Simulation summary

[r2SCAN+SOC] ThAu2 (space group P6/mmm, hexagonal), at 6 GPa: D(E) averaged from about 0.2 eV below to about 0.2 eV above EF = 0.522 states/eV per atom, mean Fermi speed = 5.175 10⁵ m/s
[MACE-MPA-0 (machine-learned potential)] Ba2BiNbO6 (space group P4/mmm, tetragonal), at 2.5 GPa: volume = 16 Å^3/atom
[PBE] LiFeC2O6 (space group R32, rhombohedral), +0.75% uniaxial strain along [0001]: magnetic moment = 0.5 μB/atom
[PET-OMat-S (machine-learned potential)] Ag3AsSe4 (space group I-42m, tetragonal): isotropic shear modulus μ (Hill approximation) = 11.77 GPa, VRH Young's modulus = 32.46 GPa, second-order elastic constant C11 = 54.31 GPa, second-order elastic constant C12 = 39.45 GPa, second-order elastic constant C13 = 39.98 GPa, second-order elastic constant C33 = 53.07 GPa